Computed values

Task: estimate the r2SCAN+rVV10 result for polar Pca2₁ ZrO2 containing Eu on 12.5% of cation sites together with compensating O-site vacancies on 3.12% of O sites (zero stress, single Zr28Eu4O62 SQS, single domain, axis 1 ∥ long axis, axis 3 ∥ P (fluorite reference)) (remark: not checked against measurements; a more distorted form of the stress-free polar phase is lower).
Answer: second-order elastic constant C11 329 GPa, second-order elastic constant C22 359 GPa, second-order elastic constant C33 373 GPa, second-order elastic constant C23 135 GPa, second-order elastic constant C13 121 GPa and second-order elastic constant C12 141 GPa

Q: What does r²SCAN give for polar Pca2₁ HfO2 containing Gd on 12.5% of cation sites together with compensating O-site vacancies on 3.12% of O sites ((111)-oriented film, ε = 0% (biaxial), one Hf28Gd4O62 special quasirandom structure, monodomain, x1 along the long cell axis, x3 along P referenced to fluorite) (remark: not checked against measurements)?
A: The second-order elastic constant C11 is 328 GPa, the second-order elastic constant C22 is 377 GPa, the second-order elastic constant C33 is 381 GPa, the second-order elastic constant C23 is 130 GPa, the second-order elastic constant C13 is 108 GPa and the second-order elastic constant C12 is 137 GPa.

Task: estimate the r2SCAN+rVV10 result for wurtzite GaN with Cr on 8.33% of the cation sites (stress-free, one quasi-random Ga44Cr4N48 cell, single domain) (remark: not checked against measurements; the gap is narrow, which makes responses unsure).
Answer: second-order elastic constant C11 328 GPa, second-order elastic constant C12 160 GPa, second-order elastic constant C13 106 GPa, second-order elastic constant C33 378 GPa and second-order elastic constant C44 80 GPa

Q: What does GGA-PBEsol give for polar orthorhombic (Pca21) Hf0.5Zr0.5O2 with Sc on 9.38% of the cation sites and V on 9.38% of the cation sites (stress-free, one quasi-random Hf13Zr13Sc3V3O64 cell, single domain, axis 1 the long one and 3 along the polarization as counted from fluorite) (remark: not checked against measurements)?
A: The second-order elastic constant C11 is 271 GPa, the second-order elastic constant C22 is 323 GPa, the second-order elastic constant C33 is 333 GPa, the second-order elastic constant C23 is 111 GPa, the second-order elastic constant C13 is 70 GPa and the second-order elastic constant C12 is 94 GPa.

Task: estimate the r²SCAN result for HfO2 (polar orthorhombic, Pca2_1) co-doped with La on 12.5% and Si on 6.25% of cation sites, with charge-compensating vacancies on 3.12% of the O sublattice (zero stress, single Hf26La4Si2O62 SQS, single domain, axis 1 ∥ long axis, axis 3 ∥ P (fluorite reference)) (remark: not checked against measurements).
Answer: second-order elastic constant C11 285 GPa, second-order elastic constant C22 342 GPa, second-order elastic constant C33 328 GPa, second-order elastic constant C23 128 GPa, second-order elastic constant C13 93 GPa and second-order elastic constant C12 131 GPa

Q: What does HSE give for GaN (wurtzite), Ca content 4.17% and Ge content 4.17% of cation sites (fully relaxed, single Ga44Ca2Ge2N48 SQS, single domain) (remark: not checked against measurements)?
A: The second-order elastic constant C11 is 345 GPa, the second-order elastic constant C12 is 129 GPa, the second-order elastic constant C13 is 100 GPa, the second-order elastic constant C33 is 370 GPa and the second-order elastic constant C44 is 94 GPa.

Task: estimate the GGA-PBEsol result for ZrO2 (polar orthorhombic, No. 29) doped with Sr and Ta on 6.25% and 12.5% of the cation sites respectively (zero stress, single Zr26Ta4Sr2O64 SQS, single domain, axis 1 ∥ long axis, axis 3 ∥ P (fluorite reference)) (remark: not checked against measurements).
Answer: second-order elastic constant C11 311 GPa, second-order elastic constant C22 352 GPa, second-order elastic constant C33 361 GPa, second-order elastic constant C23 127 GPa, second-order elastic constant C13 106 GPa and second-order elastic constant C12 127 GPa

Task: estimate the GGA-PBEsol result for ZrO2 (polar orthorhombic, No. 29) doped with Ba and Ta on 6.25% and 12.5% of the cation sites respectively (zero stress, single Zr26Ta4Ba2O64 SQS, single domain, axis 1 ∥ long axis, axis 3 ∥ P (fluorite reference)) (remark: not checked against measurements).
Answer: second-order elastic constant C11 301 GPa, second-order elastic constant C22 320 GPa, second-order elastic constant C33 307 GPa, second-order elastic constant C23 108 GPa, second-order elastic constant C13 92 GPa and second-order elastic constant C12 121 GPa

Q: What does LDA give for polar orthorhombic (Pca21) Hf0.5Zr0.5O2 with Mg on 6.25% of the cation sites and compensating vacancies on 3.12% of the O sites ((111) film at -2% biaxial strain, one quasi-random Hf15Zr15Mg2O62 cell, single domain, axis 1 the long one and 3 along the polarization as counted from fluorite) (remark: not checked against measurements)?
A: The second-order elastic constant C11 is 397 GPa, the second-order elastic constant C22 is 409 GPa, the second-order elastic constant C33 is 405 GPa, the second-order elastic constant C23 is 150 GPa, the second-order elastic constant C13 is 142 GPa and the second-order elastic constant C12 is 176 GPa.

Q: What does HSE give for HfO2 (polar orthorhombic, No. 29) doped with Ba and Mo on 3.12% and 3.12% of the cation sites respectively (zero stress, single Hf30BaMoO64 SQS, single domain, axis 1 ∥ long axis, axis 3 ∥ P (fluorite reference)) (remark: not checked against measurements)?
A: The second-order elastic constant C11 is 152 GPa, the second-order elastic constant C22 is 353 GPa, the second-order elastic constant C33 is 344 GPa, the second-order elastic constant C23 is 100 GPa, the second-order elastic constant C13 is 15 GPa and the second-order elastic constant C12 is 52 GPa.

Q: What does GGA-PBEsol give for polar orthorhombic (Pca21) HfO2 with Lu on 6.25% of the cation sites and compensating vacancies on 1.56% of the O sites ((111) film at 0% biaxial strain, one quasi-random Hf30Lu2O63 cell, single domain, axis 1 the long one and 3 along the polarization as counted from fluorite) (remark: not checked against measurements)?
A: The second-order elastic constant C11 is 375 GPa, the second-order elastic constant C22 is 383 GPa, the second-order elastic constant C33 is 383 GPa, the second-order elastic constant C23 is 129 GPa, the second-order elastic constant C13 is 118 GPa and the second-order elastic constant C12 is 150 GPa.

Q: What does LDA give for HfO2 (polar orthorhombic, No. 29) doped with Mg and Nb on 3.12% and 6.25% of the cation sites respectively (zero stress, single Hf29Nb2MgO64 SQS, single domain, axis 1 ∥ long axis, axis 3 ∥ P (fluorite reference)) (remark: not checked against measurements)?
A: The second-order elastic constant C11 is 417 GPa, the second-order elastic constant C22 is 409 GPa, the second-order elastic constant C33 is 395 GPa, the second-order elastic constant C23 is 136 GPa, the second-order elastic constant C13 is 128 GPa and the second-order elastic constant C12 is 165 GPa.

Task: estimate the r2SCAN+rVV10 result for wurtzite-structure ZnS with 8.33% of its cation sites occupied by Ca (fully relaxed, single Zn44Ca4S48 SQS, single domain) (remark: not checked against measurements).
Answer: second-order elastic constant C11 115 GPa, second-order elastic constant C12 61 GPa, second-order elastic constant C13 51 GPa, second-order elastic constant C33 112 GPa and second-order elastic constant C44 25 GPa

Task: estimate the r²SCAN result for AlN (wurtzite), In content 8.33% and Gd content 8.33% of cation sites (fully relaxed, single Al40In4Gd4N48 SQS, single domain) (remark: not checked against measurements).
Answer: second-order elastic constant C11 336 GPa, second-order elastic constant C12 134 GPa, second-order elastic constant C13 108 GPa, second-order elastic constant C33 328 GPa and second-order elastic constant C44 97 GPa

Q: What does r²SCAN give for Hf0.5Zr0.5O2 (polar orthorhombic, No. 29) doped with Al and P on 6.25% and 6.25% of the cation sites respectively (zero stress, single Hf14Zr14Al2P2O64 SQS, single domain, axis 1 ∥ long axis, axis 3 ∥ P (fluorite reference)) (remark: not checked against measurements)?
A: The second-order elastic constant C11 is 251 GPa, the second-order elastic constant C22 is 308 GPa, the second-order elastic constant C33 is 328 GPa, the second-order elastic constant C23 is 119 GPa, the second-order elastic constant C13 is 84 GPa and the second-order elastic constant C12 is 86 GPa.